Q: What does r2SCAN on r2SCAN+rVV10 geometries give for a surface Mo atom (bonded to 2 O and 10 Mo, and to I of the adsorbate; 1.1 Å below the adsorbate-free surface's top heavy atom) beside intact adsorbed EtI on half-monolayer (2×1) phase of O in triply coordinated sites on Mo(110) (coverage 0.89 × 10¹⁴ cm⁻²)?
A: The net Bader charge of the molybdenum atom in the ground state is 0.63 e and the Bader atomic charge q(Mo) in the core-hole final state, hole charge counted is 0.18 e.